MACE-MPA-0 (machine-learned potential) predicts that TiW₂ (P3̄m1, trigonal) has an enthalpy of formation of -0.08 eV per atom.

MACE-MPA-0 (machine-learned potential) predicts that Li₂CaGeO₄ (I4̄2m, tetragonal) has an enthalpy of formation of -2.39 eV per atom.

optB88-vdW gives Sc3AlN4 (I4/mmm) (-0.5% biaxial strain in the (001) plane) (remark: doubtful) a m_e* of 0.22 m0.

PBEsol gives Mo (Im3̄m, cubic) (shear strain of +1.5% between the [001] and [110] directions) a nearest-neighbor distance averaged over all atoms of 2.691 Å, a shortest Mo nearest-neighbour distance of 2.691 Å and a distance from Mo to its farthest first-shell neighbor of 2.729 Å.

r2SCAN gives Ti2VCN2 (I4/mmm) a lowest q = 0 optical phonon frequency ν_opt (minus sign if imaginary) of 227.5 1/cm.

GFN1-xTB (tight binding) predicts that SiSn (Imm2, orthorhombic) has a cell volume per atom of 28.7 Å³ per atom.

LDA gives rocksalt ZrN (Fm3̄m, cubic) an electronic density of states near the Fermi level (within about 0.4 eV) of 0.311 states/eV per atom.

PBEsol gives Ga2PSb (R-3m) an electronic density of states near the Fermi level (within about 0.2 eV) of 0.427 states/eV per atom, a ⟨v_F⟩ of 9.427 10⁵ m/s, a Drude plasma energy ħω_p averaged over directions of 7.860 eV, an intraband plasma frequency ω_p (E ∥ ab) of 8.010 eV, a Drude ħω_p (c-axis component) of 7.553 eV and a ⟨ρλ⟩ (orientational average) of 8.814 10⁻¹⁶ Ω m².